Calculated properties

cubic CoSi<sub>2</sub> (cobalt silicide) (Fm-3m), Mo<sub>i</sub>-V<sub>Co</sub> complex, in a hole beside the vacant site by r2SCAN + defect scattering theory (remark: not checked against measurements) -> residual resistivity in the dilute limit 24.0 μΩ cm per at.%
hexagonal HfB<sub>2</sub> (hafnium boride) (P6/mmm), vacancy-mediated Ni diffusion, substituting for Hf, as a complex with a vacant Hf site by DFT-r2SCAN -> Bader charge of Ni (in the lowest state) 0.27 e, magnetic moment of Ni (in the lowest state) 0 μB, relaxation volume (in the lowest state) -4.6 Å³, shortest Ni-B distance (in the lowest state) 2.12 Å
N2H4 adsorbed on Mo(321) precovered with 1.2 PhEt per nm², 1.67 nm² cell, PhEt: ethylbenzene by RPBE//rev-vdW-DF2 (remark: the same calculation in rev-vdW-DF2 missed its lab check on clean surfaces; the clean surface's cell may differ in width) -> change in adsorption energy from the clean surface (positive if weaker) 0.33 eV
ZnO (zinc oxide), Li<sub>Zn</sub>-Li<sub>i</sub> complex, charge 0, Cs symmetry, local vibrational mode: the 3rd highest of 8, mostly of atoms other than the defect's Li and Li by DFT-r2SCAN (remark: its lab check passed, but had no case like this; the structure may be metastable in r2SCAN; may lie within the host's longitudinal optical band) -> harmonic wavenumber 590 cm-1, harmonic wavenumber (⁶Li in place of ⁷Li at both of the defect's Li) 596 cm-1
amorphous In-Ga-Zn oxide (In:Ga:Zn = 4:1:1), O atom (neighbours Zn at 2.05 Å (which has 4 O), In at 2.15 Å (5 O), In at 2.16 Å (6 O), In at 2.41 Å (6 O); 2.56 Å from the defect) at an O vacancy (charge +2; the missing O was bonded to 3 In and 2 Zn; nearest metals In at 2.3 Å, Zn at 2.5 Å, In at 2.5 Å, Zn at 2.5 Å and In at 2.6 Å), 1 eV broadening, energy scale calibrated to ZnO's measured peak by LAK with a full core hole on r2SCAN geometries (remark: not checked against measurements; a learned potential made the glass; includes a lasting rearrangement of the glass) -> peak cross-section of the O K-edge absorption (1st of 2 peaks) 1.33 Mb, peak cross-section of the O K-edge absorption (2nd of 2 peaks) 0.76 Mb
hexagonal La2O3 (P-3m1), Sn on La's site, charge 0, spin 1/2, about C3v symmetry, nucleus: La with 7 O at 2.35 to 2.78 Å, 6.43 Å from the atom with the most spin by DFT-HSE06 (remark: this charge is never the stable one) -> net spin on the atom (in its Voronoi cell) 0.001 electrons
the reaction CH3CCHC* → CH2CCHC* + H* on Al-terminated Ni2Al3(10-11) by r2SCAN+rVV10//rev-vdW-DF2 (remark: not checked against measurements) -> reaction energy (each species adsorbed separately) 0.19 eV
hexagonal TaN (tantalum nitride) (P-62m), Rh<sub>Ta</sub>, lowest-energy inequivalent site, rich limits bounded by the elemental phases or spontaneous vacancy formation, competing compounds not considered by PBEsol on r2SCAN geometries (remark: not checked against measurements; may not be converged with the cell's size) -> solution energy (Ta-rich, Rh from bulk Rh) 3.36 eV, solution energy (N-rich, Rh from bulk Rh) 0.67 eV
beta-Ga<sub>2</sub>O<sub>3</sub> (C2/m), Cl<sub>O</sub>-N<sub>O</sub> complex, charge +1, spin 1/2, on the O site with 3 Ga at a mean 1.91 Å and the O site with 3 Ga at a mean 1.87 Å, about C1 symmetry, nucleus: Cl with 3 Ga at 2.28 to 2.41 Å, part of the defect, 3.15 Å from the atom with the most spin by r2SCAN on HSE06 geometries (remark: the isotropic part lacks core polarization; in a test radical the isotropic part was over 25% off the all-electron value) -> isotropic ³⁵Cl hyperfine coupling a -0.16 MHz, axial ³⁵Cl hyperfine coupling b (A∥ = a + 2b) 1.40 MHz
cubic NbN (niobium nitride) (Fm-3m), constant hydrostatic P = −2 GPa, tension ∥ [111], other σ<sub>ij</sub> relaxed, σ and ε referenced to the state under P alone by DFT-PBEsol (remark: in r2SCAN the structure is unstable, or nearly so, even before it's strained) -> true tensile stress (at 1% tensile strain) 1.92 GPa, true tensile stress (at 2.5% tensile strain) 5.04 GPa, true tensile stress (at 5% tensile strain) 10.7 GPa, true tensile stress (at 7.5% tensile strain) 15.5 GPa, true tensile stress (at 10% tensile strain) 19.5 GPa, true tensile stress (at 11.2% tensile strain) 20.3 GPa
orthorhombic TiSi<sub>2</sub> (titanium silicide) (Cmcm), Rh<sub>i</sub> by DFT-r2SCAN -> Bader charge of Rh -2.80 e, magnetic moment of Rh 0 μB, relaxation volume 24.1 Å³, shortest Rh-Si distance 2.20 Å, shortest Rh-Ti distance 2.80 Å
amorphous Ga-Zn-O with Ga:Zn = 5:1, O atom (bonded to 2 Ga and 1 Zn; 3.70 Å from the defect) at an O vacancy with one H 3.9 Å away (charge -1; as H on metal; the missing O was bonded to 2 Ga and 2 Zn; the metals nearest to the vacant site are Ga at 1.4 Å, Ga at 1.7 Å, Ga at 2.1 Å, Ga at 3.0 Å and Ga at 3.6 Å) by HSE06 on r2SCAN geometries (remark: such values missed their lab check; a learned potential made the glass; metals trap two of the electrons) -> quadrupole coupling C_Q of ¹⁷O 5.99 MHz
a-InGaZnO (In:Ga:Zn = 1:4:1), O atom (bonded to 1 In, 2 Ga and 1 Zn; 2.30 Å from the defect) at an O vacancy (charge +2; the missing O was bonded to 1 In, 1 Ga and 1 Zn; nearest metals Ga at 2.0 Å, Zn at 2.3 Å, In at 2.8 Å, Ga at 3.1 Å and Zn at 3.1 Å) by DFT-r2SCAN (remark: not checked against measurements; a learned potential made the glass; includes a lasting rearrangement of the glass; without the cell's charged background, about 0.2 eV higher per unit of positive charge; with the core hole its sign may differ) -> initial-state O 1s binding-energy shift (relative to its element's mean in the defect-free film) 0.45 eV, initial-state O 1s binding-energy shift (relative to the same atom without the defect) 0.49 eV
BAs (F-43m) with Se on 3.12% of the As sites (1.1×10²¹ cm⁻³), periodic array of neutral dopants, at the undoped r2SCAN lattice, no spin-orbit coupling by TASK on r2SCAN geometries (remark: not checked against measurements) -> Fermi level above the conduction band edge (undoped host with as many electrons in jellium) 0.313 eV
antipolar orthorhombic (Pbca) ZrO<sub>2</sub> co-doped with 9.38 cat.% Y and 9.38 cat.% V, 0 GPa, Zr<sub>26</sub>Y<sub>3</sub>V<sub>3</sub>O<sub>64</sub> quasirandom supercell, single configuration by r2SCAN+rVV10 -> volume per cation site 33.49 Å³
a-InGaZnO (In:Ga:Zn = 3:1:1), O atom (bonded to 3 In; 3.53 Å from the defect) at an O vacancy holding one H (charge +1; as H on metal; the missing O was bonded to 2 In and 2 Zn; nearest metals Zn at 1.5 Å, In at 2.2 Å, In at 2.3 Å, Zn at 2.3 Å and Zn at 3.4 Å) by DFT-r2SCAN (remark: not checked against measurements; a learned potential made the glass; without the cell's charged background, about 0.2 eV higher per unit of positive charge; with the core hole its sign may differ) -> initial-state O 1s binding-energy shift (relative to its element's mean in the defect-free film) -0.21 eV, initial-state O 1s binding-energy shift (relative to the same atom without the defect) -0.15 eV
cubic BAs (F-43m), interstitial O at the As core of the 90° Shockley partial, Burgers vector 1/6⟨112⟩, line along ⟨110⟩, glide plane (111), core structure: glide set, with the double-period reconstruction, one defect per 13.5 Å of line by dielectric-dependent r2SCAN hybrid on r2SCAN geometries (remark: the same calculation in r2SCAN missed its lab check in Si; the clean core has a lower form, which was corrected for; the core shifts or is rebuilt, so it depends on the defects' spacing; includes the potential of a charged line, which depends on the cell) -> binding energy to the dislocation (positive if they attract, Fermi level 46% of the way up the gap, charge -2 at the core and 0 in the bulk) 2.39 eV
CH on S's site in free-standing monolayer 1T-PtS2 by r2SCAN+rVV10 (remark: a lower bound, as the guest's own compounds aren't counted; not checked against measurements) -> formation energy when neutral (Pt-rich, with C from graphite and H from H2 gas) 2.42 eV, formation energy when neutral (S-rich, with C from graphite and H from H2 gas) 2.97 eV
sinoite (Si<sub>2</sub>N<sub>2</sub>O), Al<sub>Si</sub>-Al<sub>Si</sub> complex, charge-state-specific ground-state geometry by HSEsol (remark: the supercell may bias an open shell's anisotropy; not checked against measurements) -> lowest principal value of the elastic dipole (positive if it expands the crystal) (charge 0) 6.6 eV, middle principal value of the elastic dipole (positive if it expands the crystal) (charge 0) 12.1 eV, highest principal value of the elastic dipole (positive if it expands the crystal) (charge 0) 16.4 eV
amorphous In-Ga oxide (In:Ga = 3:1), O atom (bonded to 2 In and 1 Ga; 3.57 Å from the defect) at an O vacancy (charge +2; the missing O was bonded to 3 In and 1 Ga; nearest metals In at 1.9 Å, In at 2.2 Å, Ga at 2.4 Å, In at 2.6 Å and In at 3.3 Å) by LAK on r2SCAN geometries (remark: such values missed their lab check; a learned potential made the glass) -> quadrupole coupling C_Q of ¹⁷O 3.68 MHz
the gas-phase ligand exchange Pt(CH3)3Cp + Al(CH3)3 → Pt(CH3)4 + Al(CH3)2Cp by r2SCAN-D4//ωB97X-D3(BJ) (remark: not checked against measurements) -> reaction enthalpy at 298 K 114.3 kJ/mol
monoclinic HfO2 (P21/c), N on O's site next to a vacancy of O, on the O site with 4 Hf neighbours at a mean 2.20 Å and the O site with 3 Hf neighbours at a mean 2.08 Å, net spin 1 μB at charge +2 and 0 μB at charge +1, in a metastable form at charge +2 by DD-r2SCAN (remark: one charge is never the lowest (negative U); the host also self-traps holes; from an extrapolated curve; such barriers missed their lab check, and real ones can be far lower) -> classical capture barrier from the configuration-coordinate curves (hole capture at charge +1) 0.00 eV
gaseous InCl2(SMe), name: dichloro(methanethiolato)indium by binary-encounter-Bethe (BEB) theory on G0W0 levels//ωB97X-D3(BJ) (remark: not checked against measurements) -> electron energy at the peak of the ionization cross section 70 eV
V_O near the interface of orthorhombic HfO<sub>2</sub> with its (100) face on amorphous Al<sub>2</sub>O<sub>3</sub>, o-HfO<sub>2</sub>, 0.1 Å from interface 2, 1×Al + 2×Hf coordination by DFT-r2SCAN (remark: one site in one model; includes a wider rearrangement of the stack; the same calculation in HSE06 missed its lab check) -> transition level above valence band of orthorhombic HfO2 (0/-2) 4.62 eV
α-cristobalite SiO2(101) with 4.9 single silanols per nm², adsorbed product of the step O-Fe(C5H5)* + HCOOH → O-Fe(O2CH)* + CpH (earlier: FeCp2 binds at O-H and loses Cp as CpH), coverage 0.61 per nm² by r2SCAN on r2SCAN+rVV10 geometries (remark: the product may have lower forms) -> shift of the vacuum level by the adsorbate (relative to the adsorbate-free surface) -0.17 eV
w-Al<sub>0.86</sub>B<sub>0.14</sub>N(0001) parallel-plate capacitor (MoSi<sub>2</sub>(110) plates, shorted, V = 0), 8 cation planes thick, ordered alloy with zigzag chains of the rarer cation, tetragonal MoSi2 strained to fit the film, abrupt single-domain model, at the interface that the polarization points toward by r2SCAN+rVV10 (remark: not checked against measurements; an electrode reconstructed) -> areal density of contacts from the film's Al to the electrode's Si 9.0 per nm², shortest length of contacts from the film's Al to the electrode's Si 2.52 Å, mean length of contacts from the film's Al to the electrode's Si 2.64 Å, areal density of contacts from the film's N to the electrode's Mo 1.8 per nm², shortest length of contacts from the film's N to the electrode's Mo 2.52 Å, mean length of contacts from the film's N to the electrode's Mo 2.52 Å
gas-phase dissociative electron attachment e⁻ + CrO2H(OiPr) → CrO2H⁻ + OiPr by CCSD(T)//ωB97X-D3(BJ) (remark: not checked against measurements; some of this molecule's thresholds have a large triples correction) -> thermochemical threshold energy at 0 K 1.31 eV
α-Al<sub>2</sub>O<sub>3</sub> (R-3c), Si<sub>Al</sub>-Zr<sub>Al</sub> complex, charge -1, spin 1/2, about C1 symmetry, nucleus: Zr with 6 O at 2.10 to 2.23 Å, part of the defect and with the most spin by DFT-HSE06 (remark: hardly checked against measurements for such a metal; this charge is never the stable one; the orbital term is left out, and may be large; the isotropic part lacks core polarization) -> axial ⁹¹Zr hyperfine coupling b (A∥ = a + 2b) -20.4 MHz
O vacancy near the interface of SiO<sub>2</sub> on the ±c polar faces of 4H-SiC, 0.4 Å into the amorphous SiO2 from interface 2, the C face, (000-1), of 4H-SiC against SiO2, total charge 0, reaction: Si-C + H2O → Si-OH + H-C by RPBE (remark: one path at one site in one model; the top is that of the reactants' approach, before the bond breaks; not checked against measurements) -> energy of the transition state relative to the neutral site alone and H2O in the gas 2.04 eV
gas-phase reaction Zn(C<sub>2</sub>H<sub>5</sub>)(OH) + H<sub>2</sub>O → Zn(OH)<sub>2</sub> + C<sub>2</sub>H<sub>6</sub> by transition-state theory with Eckart tunneling on PW6B95-D3(BJ)//ωB97X-D3(BJ) (remark: the same calculation in ωB97M-V missed its lab check on rates) -> log10 of the rate constant in cm³ molecule⁻¹ s⁻¹ (100 °C, high-pressure limit) -25.5, log10 of the rate constant in cm³ molecule⁻¹ s⁻¹ (200 °C, high-pressure limit) -23.1, log10 of the rate constant in cm³ molecule⁻¹ s⁻¹ (300 °C, high-pressure limit) -21.4, log10 of the rate constant in cm³ molecule⁻¹ s⁻¹ (400 °C, high-pressure limit) -20.2
Rh(EtCp)(CO)2 adsorbed on Rh(111) precovered with 7.6 CO per nm², supercell area of 1.57 nm² by rev-vdW-DF2 -> shortest bond from adsorbate Rh to surface Rh 2.61 Å, shortest bond from adsorbate C to surface Rh 1.94 Å, longest C-C bond length within the adsorbate 1.54 Å, longest Rh-C bond length within the adsorbate 2.29 Å, C-O bond length within the adsorbate 1.17 Å
atomic Ru adlayer on Al/Ru-terminated RuAl(110), supercell area of 1.01 nm² by RPBE//rev-vdW-DF2 (remark: not checked against measurements; lies above a mixture of thinner and denser layers in rev-vdW-DF2; the program warned about an electronic state) -> mean formation energy per adsorbate (5.9 per nm², against Ru(s)) 0.85 eV, mean formation energy per adsorbate (7.9 per nm², against Ru(s)) 0.73 eV